Simulation summary

formula  symmetry  method  result
Ti4Fe5Al  No. 123  r2SCAN meta-GGA  resistivity times mean free path along worst axis 50.4 ×10⁻¹⁶ Ω m²
Gd2Rh2Cd  Immm  r2SCAN meta-GGA  resistivity times mean free path along worst axis 20.2 ×10⁻¹⁶ Ω m²; spin polarisation of current -18 %
Ba6IrAg3  P21/c  r2SCAN meta-GGA  resistivity times mean free path along worst axis 77.8 ×10⁻¹⁶ Ω m²
Mo2Ru3Ga  P4/mmm  r2SCAN meta-GGA  resistivity times mean free path along worst axis 13.5 ×10⁻¹⁶ Ω m²
Sc2PtSi2  P4/mbm  r2SCAN meta-GGA  resistivity times mean free path along worst axis 39.0 ×10⁻¹⁶ Ω m²
Ca8Zn2P  C2/m  r2SCAN meta-GGA  resistivity times mean free path along worst axis 57.4 ×10⁻¹⁶ Ω m²; spin polarisation of current 7 %
Ti3Fe2Ni  No. 123  r2SCAN meta-GGA  resistivity times mean free path along worst axis 12.4 ×10⁻¹⁶ Ω m²; spin polarisation of current 45 %
VMn3Co4  I4/mmm  r2SCAN meta-GGA  resistivity times mean free path along worst axis 46.3 ×10⁻¹⁶ Ω m²; spin polarisation of current 74 %
Mg5RhPd4  No. 123  r2SCAN meta-GGA  resistivity times mean free path along worst axis 20.6 ×10⁻¹⁶ Ω m²
Zn2Ga4Al3  No. 156  r2SCAN meta-GGA  resistivity times mean free path along worst axis 7.10 ×10⁻¹⁶ Ω m²
TiCr2Si6  No. 21  r2SCAN meta-GGA  resistivity times mean free path along worst axis 36.3 ×10⁻¹⁶ Ω m²; spin polarisation of current -89 %
Mg6InGa2  Immm  r2SCAN meta-GGA  resistivity times mean free path along worst axis 17.9 ×10⁻¹⁶ Ω m²
BaCa4Au4  No. 86  r2SCAN meta-GGA  resistivity times mean free path along worst axis 35.8 ×10⁻¹⁶ Ω m²
Na2AuSb2  C2/m  r2SCAN+rVV10  resistivity times mean free path along worst axis 52.4 ×10⁻¹⁶ Ω m²
Sr2In3  No. 64  r2SCAN meta-GGA  resistivity times mean free path along worst axis 48.5 ×10⁻¹⁶ Ω m²
Y3Sb2As  No. 164  r2SCAN+rVV10  resistivity times mean free path along worst axis 71.9 ×10⁻¹⁶ Ω m²
MgAlSi  No. 129  r2SCAN meta-GGA  resistivity times mean free path along worst axis 20.5 ×10⁻¹⁶ Ω m²
Ba2PtAu3Sb4  P-4m2  r2SCAN+rVV10  resistivity times mean free path along worst axis 49.9 ×10⁻¹⁶ Ω m²
DyIr2Si2  No. 139  r2SCAN meta-GGA  resistivity times mean free path along worst axis 20.5 ×10⁻¹⁶ Ω m²
Y3Ag2In3  P-62m  r2SCAN meta-GGA  resistivity times mean free path along worst axis 27.0 ×10⁻¹⁶ Ω m²
SrLaPt8B2  P6/mmm  r2SCAN meta-GGA  resistivity times mean free path along worst axis 32.9 ×10⁻¹⁶ Ω m²
TiCoPdZn  No. 99  r2SCAN meta-GGA  resistivity times mean free path along worst axis 17.8 ×10⁻¹⁶ Ω m²; spin polarisation of current 19 %
La6IrPd5  Immm  r2SCAN meta-GGA  resistivity times mean free path along worst axis 15.8 ×10⁻¹⁶ Ω m²
FeCo6Ge  No. 187  r2SCAN meta-GGA  resistivity times mean free path along worst axis 12.3 ×10⁻¹⁶ Ω m²; spin polarisation of current 73 %
MoRuP2  No. 194  r2SCAN meta-GGA  resistivity times mean free path along worst axis 29.0 ×10⁻¹⁶ Ω m²
Ca4Ru  No. 72  r2SCAN+rVV10  resistivity times mean free path along worst axis 20.1 ×10⁻¹⁶ Ω m²
CuAg4In  P4/mmm  r2SCAN meta-GGA  resistivity times mean free path along worst axis 10.9 ×10⁻¹⁶ Ω m²
V4Pd5  I4/mmm  r2SCAN meta-GGA  resistivity times mean free path along worst axis 32.5 ×10⁻¹⁶ Ω m²
Ba2Pd2Ag  No. 71  r2SCAN meta-GGA  resistivity times mean free path along worst axis 45.6 ×10⁻¹⁶ Ω m²
Sc6IrAg5  No. 65  r2SCAN meta-GGA  resistivity times mean free path along worst axis 16.8 ×10⁻¹⁶ Ω m²
SmCu2Ge2  No. 139  r2SCAN meta-GGA  resistivity times mean free path along worst axis 17.5 ×10⁻¹⁶ Ω m²
Ag2AuZn4  No. 65  r2SCAN meta-GGA  resistivity times mean free path along worst axis 13.8 ×10⁻¹⁶ Ω m²